Calculated properties

Pb2GaVO6 in P4/mmm by PET-MAD-S 1.6 (machine-learned potential) -> K$_{0}$ 171 GPa
Fe$_{7}$Co$_{4}$Ni$_{3}$ in P4/mmm, tetragonal, uniaxial strain ε = -2% along [001] by GGA-PBE -> lattice parameter along the a axis 2.724 Å, unit-cell edge length c 21.72 Å, theoretical density 8.269 g/cm³, average nearest-neighbour interatomic distance 2.465 Å, distance from cobalt to the closest atom in its first coordination shell 2.431 Å, maximum distance from Co to its first-shell neighbors 3.010 Å